C2H4O2 (Pna21) | r2SCAN+rVV10 | phonon contribution to the Helmholtz free energy (T = 50 K): 214 meV atom⁻¹ | phonon contribution to the Helmholtz free energy (T = 100 K): 212 meV atom⁻¹ | phonon contribution to the Helmholtz free energy (T = 200 K): 205 meV atom⁻¹ | phonon contribution to the Helmholtz free energy (T = 298 K): 194 meV atom⁻¹ | phonon contribution to the Helmholtz free energy (T = 600 K): 139 meV atom⁻¹ | phonon contribution to the Helmholtz free energy (T = 1000 K): 31 meV atom⁻¹